potassium lithium beryllium hydride KLiBeH₄ (Pnma) by DFT (r2SCAN) => mean energy to give off all its H2 1.29 eV per molecule, mass that it can give off as H2 6.82 %